DFT results

According to r2SCAN+rVV10, a T-phase (P42/nmc) HfO₂ (101) film with 6 layers of metal ions and vacuum on both sides (indexed with a = 3.6 Å, b = 3.6 Å, c = 5.2 Å, no adsorbates, Sm-doped in the first cation layer, 2 Sm on Hf sites and 1 O vacancy per 45 Å² cell) (remark: not checked against measurements; the doped film is only metastable; the k-mesh can miss a band edge; 4f levels left out) has an ionisation energy at the face closer to the dopants of 6.91 eV, an ionisation potential of the surface furthest from the dopants of 7.13 eV, an electron affinity of the surface near the dopants of 2.37 eV, an electron affinity (EA) at the face farther from the dopants of 2.58 eV and a calculated band gap (counting any surface states) of 4.54 eV.
According to RPBE ΔSCF on r2SCAN+rVV10 geometries, an O atom (bonded to C; one of 2 alike) of intact adsorbed CoCp(CO)2 on pristine Rh(111) (coverage 1.01 × 10¹⁴ cm⁻²) (remark: its lab check passed, but had no case like this; at best metastable, as a reacted form is lower) has an O 1s core-electron binding energy (CEBE) from EF on a scale anchored to one measured line of 531.10 eV.
According to r2SCAN-D4//ωB97X-D3(BJ), the gas-phase dissociative electron attachment e⁻ + ZnMeI → ZnMe⁻ + I (remark: not checked against measurements) has a thermodynamic threshold energy at 0 K of 2.73 eV.
At the PBEsol on r2SCAN+rVV10 geometries level, an m-HfO₂ (1̄11) slab in vacuum (P21/c, 6 cation layers) (Gd-doped in the top cation layer, 2 Gd on Hf sites and 1 oxygen vacancy per 44 Å², unpassivated) (remark: not checked against measurements) shows a solution energy E_sol referenced to C-type Gd₂O₃ and monoclinic HfO₂ of -0.411 eV per Gd and a change in the vacuum level difference across the slab relative to the undoped slab (surface closer to the dopants minus surface farther away) of -1.14 eV.
At the r2SCAN on HSE06 geometries level, a Tc-on-Ga substitution in InGaZnO4 (P2/m) (Ga and Zn ordered in rows, charge +2, spin 1, about Cs symmetry, nucleus: O with 1 Tc at 1.94 Å and 3 In at 2.25 to 2.31 Å, 1.94 Å from the atom with the most spin) (remark: in a test radical the isotropic part was over 25% off the all-electron value) shows a ¹⁷O Fermi contact term of -6.76 MHz and an axial component of the ¹⁷O hyperfine tensor, (A∥ − A_iso)/2 of 4.13 MHz.
According to rev-vdW-DF2//r2SCAN+rVV10, EtOH adsorbed on bare bixbyite Y2O3(111) (coverage 0.52 per nm², reacted: split into C2H5O (on Y) and H (on O), 1 O-H bond opened) (remark: other products may be lower) has an energy of reactive adsorption from the gas phase, negative for exothermic adsorption of -2.34 eV.
According to HSE06, a H substitutional on O (H_O) in rutile TiO₂ (remark: this method missed its lab check on levels) has a luminescence band width at room temperature for capture of a hole by the defect with charge 0 of 0.69 eV.
According to LC-ωPBE-D3(BJ)/SMD//B3LYP-D4, the aqueous oxidation of the Si-H bond of Si(AsH2)(SiH3)(OH)-H (a cluster model of silicon with arsenic) by H2O2 (microsolvated by 3 additional H2O, c(etchant) = 1 mol/L, oxidation in multiple steps) (remark: this method missed its lab check; the change with temperature is unreliable) has a log10 of the per-bond transition state theory rate in s⁻¹ at 80 °C in 1 M etchant of -9.9.
According to B3LYP-D4/C-PCM, the wet-etch step in which aqueous H₃PO₄ breaks the Si-O bond of SiH(OSiH₃)₂-OSiH₃ (a cluster representing HSQ) (3 extra explicit H2O, [etchant] = 1 M, associative pathway) (remark: this method missed its lab check) has a free-energy increase ΔG at 25 °C between the two states identified by ωB97M-V as setting the barrier of 75.3 kJ mol⁻¹.
At the RPBE//r2SCAN+rVV10 level, the etch step (*N)2(*NH)SiCl + H2O(g) → (*N)2(*NH)Si(OH) + HCl(g) (H2O replacing Cl) on β-phase Si₃N₄ (0001) surface functionalized with chlorine at 6.0 atoms/nm² and NH at 6.0 groups/nm² (cell area 1.50 nm²) (remark: not checked against measurements) shows an E_ads of the reactant (negative if bound) of 0.05 eV, a ΔE_rxn with reactants and products at infinite separation of -0.25 eV, a ΔE (separated reactants → adsorbed products) of -0.25 eV and an energy required to desorb the volatile reaction product of 0.00 eV.
According to detailed balance with unit sticking on r2SCAN+rVV10//rev-vdW-DF2, SiClI3 adsorbed on Si-terminated NbSi2(10-12) (remark: the same calculation in rev-vdW-DF2 missed its lab check on binding energies) has a log10 of the desorption rate constant in s⁻¹ at 200 °C of 9.4, a log10 of the desorption rate constant in s⁻¹ at 300 °C of 10.7 and a log10 of the desorption rate constant in s⁻¹ at 400 °C of 11.6.
At the RPBE + Boltzmann transport level, anti-post-perovskite V₃PN (remark: the same calculation in r2SCAN missed its lab check; the phonons aren't converged; the mean free path is too short for Boltzmann transport to be reliable) shows an EMFP at 295 K, ∥ a (ρλ product / phonon-limited resistivity) of 0.963 nm, a λb at 295 K, electron mean free path from (ρλ)_b/ρph,b of 1.26 nm, an electron mean free path λ along c at 295 K, from the ρλ product and the phonon-limited resistivity of 1.31 nm, a current-weighted electron mean free path along the a axis at 295 K of 1.23 nm, a current-weighted electron mean free path along the b axis at 295 K of 1.41 nm and a current-weighted average electronic mean free path in the c direction at 295 K of 1.49 nm.
At the rev-vdW-DF2 level, HCHO adsorbed on the Si-terminated TaSi₂(101̄2) surface (remark: this method missed its lab check on binding energies; the surface itself rearranges) shows an adsorption Gibbs free energy ΔG_ads(T, p) at T = 200 °C and p = 10 Pa, harmonic approximation of -0.62 eV, an adsorption Gibbs free energy ΔG_ads(T, p) at T = 300 °C and p = 10 Pa, harmonic approximation of -0.35 eV and an adsorption Gibbs free energy ΔG_ads(T, p) at T = 400 °C and p = 10 Pa, harmonic approximation of -0.09 eV.
At the transition-state theory on RPBE level, an isolated Cu adatom on Co(0001) with 0.25 ML of Cu substituted into the surface layer (remark: not checked against measurements; the added element's arrangement is assumed) shows a hopping rate per path in the easiest direction at 25 °C of 4.7e+08 s⁻¹, a hopping rate per path in the easiest direction at 100 °C of 2.4e+09 s⁻¹, a hopping rate per path in the easiest direction at 250 °C of 1.5e+10 s⁻¹ and a hopping rate per path in the easiest direction at 400 °C of 4.3e+10 s⁻¹.
According to ωB97M-V//ωB97X-D3(BJ), gaseous RhOCl (name: chlorooxorhodium) has a lowest-energy spin multiplicity of 3.
According to r2SCAN, CdTe (F4̄3m) has a length of lattice vector a of 6.554 Å. Measurements on CdTe (F-43m) find a = 6.48 Å (β, cubic).
According to r2SCAN with HSE06 band edges + a polaron self-interaction correction, an Y substitutional on Al (Y_Al) in wurtzite AlN (P6₃mc) has a ZPL (e⁻ capture at q = +1) of 5.12 eV, a structural relaxation energy after a defect of charge +1 captures an electron of 0.66 eV, a mean energy of the phonons coupled to electron capture by a center of charge +1 of 73 meV, a lower limit of the Huang-Rhys parameter for electron capture at q = +1 of 9.1, a classical barrier for nonradiative electron capture in the +1 charge state of 7.56 eV and an emission linewidth at room temperature for electron capture by the +1 charge state of 0.55 eV.
According to RPBE//rev-vdW-DF2, the reaction W((CH3)3CN)2* → W(CH3C(CH2)(CH3)N)((CH3)3CN)* + H* on W(110) (remark: this method puts whole depositions too far uphill; a ligand is bound by another atom than usual) has a reaction energy E_rxn, non-interacting separate adsorbates of 0.06 eV.
At the PBEsol level, a two-dimensional NbOCl₂ monolayer with the NbOI₂-type lattice (biaxial strain ε = +4%, relaxation started from a polar configuration) (remark: not checked against measurements) shows a 2D stress along the metal-oxygen chain axis (positive if tensile) of 3.17 N/m and a 2D stress along the halogen-bridged axis (positive if tensile) of 2.73 N/m.
According to optB86b-vdW, a bilayer of GaSe-type Ga2SSe (Se-Ga-Ga-S from the bottom) on H-MoTe2 in AbA CaaC stacking (registry given bottom first, anions in caps, strained to a shared lattice constant a) (remark: not checked against measurements; sensitive to the choice of valence shells) has an energy relative to AbA BccB stacking of 8.49 meV per unit cell and an interlayer separation measured between the facing planes of atoms of 3.387 Å.
According to HSE06, an As substitutional on Ga (As_Ga) in wurtzite GaN (P6₃mc) (charge +1, spin 1/2, about C3v symmetry, nucleus: Ga with 4 N at 1.93 to 2.01 Å, 3.86 Å from the atom with the most spin, mean of 6 alike) (remark: this charge is never the stable one) has a ⁶⁹Ga quadrupolar coupling constant CQ of 18.4 MHz, a η of 0.20, an integrated spin magnetization in the atom's Voronoi volume of 0.000 electrons, a local s-channel spin population (PAW-sphere projection) of -0.001 electrons and a p-orbital spin population in the atom's PAW sphere of -0.001 electrons.
At the harmonic transition-state theory on RPBE//rev-vdW-DF2 level, the elementary step TiF₃* → TiF₂* + F* over the silicon-terminated (021) facet of C49-phase TiSi₂ (axis convention a < c < b) (remark: the surface itself rearranges) shows a log10 of the forward rate coefficient in s⁻¹ at 200 °C of 6.6, a log10 of the forward rate coefficient in s⁻¹ at 300 °C of 7.7, a log10 of the forward rate coefficient in s⁻¹ at 400 °C of 8.5 and a log10 of the reverse rate coefficient in s⁻¹ per surface site at 300 °C, for unit coverages of the reacting species of 8.4.
According to r2SCAN, a Si dangling bond (backed by three Si, a model of the Pb1 centre) near the interface of Si(001) surface covered with Si₄O₅N₂ (1.0 Å into the Si from interface 2, total charge +1, reaction: Si-H → bare Si + H in a nearby bond) (remark: one path at one site in one model; the products have a lower arrangement; only H's modes are counted; the same calculation in HSE06 missed its lab check) has a vibrational zero-point term in the forward activation barrier for ¹H of -0.074 eV, a ZPE correction to the forward barrier (D) of -0.052 eV, a zero-point energy correction to the reverse barrier for hydrogen of -0.082 eV, a ZPE correction to the reverse activation energy (D) of -0.058 eV, a zero-point energy correction to the reaction energy, with hydrogen of 0.008 eV and a reaction ZPE change, products minus reactants, with D of 0.006 eV.
At the PBE0-D3(BJ) level, gaseous NbF4(NMe2) shows a dipole moment of 4.60 D, an energy of the highest occupied molecular orbital of -8.07 eV, a calculated HOMO–LUMO gap of 5.53 eV, a zero-point correction of 238.7 kJ mol⁻¹, an absolute entropy at 298 K (standard state) of 434 J/(mol K) and a harmonic frequency of the strongest IR band of 667 1/cm.
At the RPBE//r2SCAN+rVV10 level, the reaction Ca* + B(CH3)3(g) → [1 B in Ca's place, with 1 CH3 adsorbed]* + Ca(CH3)2(g) at a top Ca atom (originally bonded to 5 O) on bare CaO(100) (1.37 nm² cell) (remark: not checked against measurements) shows a conversion energy ΔE_conv of 4.00 eV.
At the r2SCAN + SOC level, Tl₂Li₅ (R3̄m) (DFT-r2SCAN optimised crystal structure) shows a ρ₀λ product along a (constant mean free path approximation) of 13.3 ×10⁻¹⁶ Ω m², a ρλ along the c axis at constant λ of 17.0 ×10⁻¹⁶ Ω m² and a ρ×λ figure of merit (constant mean free path, from the isotropic average of the conductivity tensor) of 14.3 ×10⁻¹⁶ Ω m².
According to rev-vdW-DF2, gaseous C3H6F5NOSi (SMILES C[N+]1(C)O[Si-]1(F)(F)C(F)(F)F) (from the crystal with space group Pnma, 4 formula units per primitive cell) has a dipole moment of 6.25 D, a minimum harmonic wave number of 35 1/cm, a mean bond length ⟨d(Si–F)⟩ of 1.606 Å, a mean bond length ⟨d(Si–O)⟩ of 1.667 Å, a mean bond length ⟨d(Si–C)⟩ of 1.930 Å and a mean bond length ⟨d(Si–N)⟩ of 2.027 Å.
According to ωB97M-V/SMD//B3LYP-D4, the aqueous cleavage of the Si-Si bond of Si(OH)-Si across the dimer of a nine-atom cage cut from Si(100) and capped with H (a cluster model of silicon) by water (direct mechanism in pure water, no adduct, 3 extra explicit H2O) (remark: this method missed its lab check; a lower path may exist) has an overall free-energy barrier ΔG‡ (25 °C, largest climb from the reactants or any earlier minimum) of 77.8 kJ mol⁻¹ and a lg(k/s⁻¹) per bond from Eyring theory in pure H2O at 25 °C of -0.8.
At the r2SCAN-D4//ωB97X-D3(BJ) level, the gas-phase dissociation HfMe2 → HfMe + CH3 (remark: not checked against measurements; the spin-orbit correction may lower a closed shell slightly too much) shows a bond dissociation energy (BDE) at 0 K of 3.01 eV.
According to B2GP-PLYP-D3(BJ)//ωB97X-D3(BJ), the gas-phase dissociative electron attachment e⁻ + CBr2I2 → CBrI2 + Br⁻ (remark: not checked against measurements) has a thermodynamic threshold energy at 0 K of -1.02 eV.
According to ωB97M-V//PBE0-D3(BJ), the gas-phase reaction InH3(NH3) → InH3 + NH3 (remark: this method missed its lab check) has a ΔH_diss(298 K) of the bond of 71.9 kJ mol⁻¹, a ΔG (298 K, 1 bar) of 36 kJ mol⁻¹, a ΔG (500 K, 1 bar) of 12 kJ mol⁻¹ and a ΔG (700 K, 1 bar) of -12 kJ mol⁻¹.
At the optB88-vdW//rev-vdW-DF2 level, the reaction Ta(N(CH3)2)4(NH)* → Ta(N(CH3)2)4N* + H* on N-terminated ε-TaN(10-11) (remark: this method puts whole depositions too far uphill) shows a reaction energy E_rxn, non-interacting separate adsorbates of -1.00 eV.